{"formula": "monoclinic GeNi6Pd2Si7", "sg": "Pm, monoclinic", "case": "-2.25% uniaxial strain along [010]", "xc": "DFT (PBEsol)", "remark": "doubtful", "energy relative to the unstrained cell [meV/atom]": 1.939}
{"formula": "orthorhombic N5Sc4Y", "sg": "Immm, orthorhombic", "xc": "SevenNet-0 (machine-learned potential)", "energy of formation [eV/atom]": -1.88}